Formula	System	Theory	Result
CH2CHCH adsorbate on the RhAl(110) slab with mixed Al–Rh termination and a pre-existing adlayer of 4.0 Al(CH3) units per nm²	supercell area of 1.01 nm²	rev-vdW-DF2	shortest bond from adsorbate C to surface Al 2.00 Å; shortest bond from adsorbate C to surface Rh 2.19 Å; C-H bond length within the adsorbate 1.10 Å; longest C-C bond length within the adsorbate 1.47 Å
CHCNH adsorbed on Al/Cu-terminated η2-CuAl(001) (axes b < c < a)	-	rev-vdW-DF2	shortest bond from adsorbate C to surface Al 2.07 Å; shortest bond from adsorbate N to surface Al 2.00 Å; C-H bond length within the adsorbate 1.09 Å; C-C bond length within the adsorbate 1.28 Å; C-N bond length within the adsorbate 1.27 Å; N-H bond length within the adsorbate 1.03 Å
COH on the θ-CuAl2(101) surface terminated by Al and Cu	-	rev-vdW-DF2	shortest bond from adsorbate C to surface Al 1.98 Å; shortest bond from adsorbate O to surface Al 1.98 Å; C-O bond length within the adsorbate 1.52 Å; O-H bond length within the adsorbate 1.00 Å
cyclo[C(CHCH2)CCCHCH] adsorbed on Al-terminated NiAl(100)	-	rev-vdW-DF2	shortest bond from adsorbate C to surface Al 1.93 Å; longest C-C bond length within the adsorbate 1.55 Å